DFT results

| Compound | Space group | Case | Functional | Result |
|---|---|---|---|---|
| In3Te2 | R-3m | - | phonons alone in r2SCAN, at 300 K | r2SCAN electron mean free path at 300 K 7.7 nm |
| Cd4BeS5 | I-4 | gap: HSE06, wavelength: 589, thickness: 30 | r2SCAN with independent particles and HSE06's gap, at long wavelengths | independent-particle refractive index in the long-wavelength limit 2.30; long-wavelength birefringence in the independent-particle approximation 0.009 |
| Mn2CrI4Br2 | C2/m | - | r²SCAN | net magnetization 0.00 μB per atom |
| ZrTi2Ga4 | I4/mmm | - | r²SCAN | volume per atom 16.5 Å^3/atom |